4H-SiC, defect pair of a vanadium dopant on a silicon site and hydrogen in an interstitial position, 4H polytype, charge -2, spin 1, on the quasi-cubic site of Si, about Cs symmetry, nucleus: V with 1 H at 1.70 Å and 4 C at 2.05 to 2.10 Å, part of the defect and with the most spin by PBEsol on HSE06 geometries (remark: not checked against measurements) -> ⁵¹V nuclear quadrupole coupling constant (NQCC) 8.12 MHz